Computed values

Q: What does r2SCAN+rVV10 give for the reaction Si2Cl6 → SiCl3* + SiCl3* (dissociative adsorption; SiCl3 = trichlorosilyl) on unfunctionalized a-InGaZnO₄ (1.16 nm² surface cell) (remark: one patch of a glass that a learned potential made)?
A: The d(Si–O) of the new bond in the product is 1.63 Å and the d(Si–In) of the new bond in the product is 2.61 Å.